compound	space group	system	method	γ_surf [J m-2]
Ba2WO5(100)	Pnma	BaO2 (out of BaWO2) termination above O, W (out of BaWO2) and BaO	DFT (r2SCAN)	0.6
Y2Sc4Ge3O2(103)	I4/mmm	Ge termination above Sc	DFT (r2SCAN)	1.4
RbMnO2	P-1	(110) surface, ending in Rb over Rb	r2SCAN+U	0.4
FeAl2O4	I41/amd	(001) surface, ending in half a plane of Fe over 2 O	r2SCAN+U	1.5
gallium orthovanadate(010)	Cmcm	a half-occupied layer of Ga termination above 2 O	DFT (r2SCAN)	0.6
SrPdP	P63/mmc	(10-10) surface, ending in half a plane of Sr over PdP	DFT (r2SCAN)	1.3
SrCaCuGeSi2(111)	Fmmm	CuSi termination above SrCa	DFT (r2SCAN)	1.0
Ti2NiIr(111)	Fm-3m	a half-occupied layer of Ni termination above Ti	DFT (r2SCAN)	1.9
LaAu(001)	Cmcm	LaAu termination above LaAu	DFT (r2SCAN)	1.0
Sr2YAlS5	Cmc21	(100) surface, ending in Sr2YAlS5 over Sr2YAlS5	DFT (r2SCAN)	1.0
InAlW2O8(0001)	P-3m1	a half-occupied layer of In termination above O	r2SCAN+U	0.2
Cu2FeSnS4	I-42m	(101) surface, ending in half a plane of Sn over S	DFT (r2SCAN)	0.6
Ge2SiO6(100)	C2/c	a half-occupied layer of Ge2O2 termination above 2 O	DFT (r2SCAN)	1.0
Mn2Al3(110)	P4132	a half-occupied layer of Al termination above Al	DFT (r2SCAN)	1.5
Eu2AuGe3(111)	Fmmm	AuGe termination above 2 Eu	DFT (r2SCAN)	0.8
Be5Te3Se2	I-4m2	(100) surface, ending in Be5Te3Se2 over Be5Te3Se2	DFT (r2SCAN)	0.4
SrFe3(PO4)3(110)	Imma	a half-occupied layer of Fe termination above O	r2SCAN+U	0.7
Tb5Sb3(10-10)	P63/mcm	Sb termination above Tb	r2SCAN+rVV10	1.1
dilead trioxide(001)	P21/c	Pb (out of PbO) termination above O, O (out of PbO), Pb, O, O, Pb, PbO, O, O, PbO and Pb	DFT (r2SCAN)	0.6
L11 PtAg(10-11)	R-3m	a half-occupied layer of Pt termination above Ag	DFT (r2SCAN)	1.5
ScZr2N2	Immm	(001) surface, ending in half a plane of Sc over N	DFT (r2SCAN)	1.9
SrAu3In3(001)	Pmmn	Au termination above 2 In	DFT (r2SCAN)	0.8
HoZn3	Pnma	(101) surface, ending in Zn over Ho	DFT (r2SCAN)	1.4
hafnium tritelluride(100)	P21/m	Te termination above Hf	r2SCAN+rVV10	0.4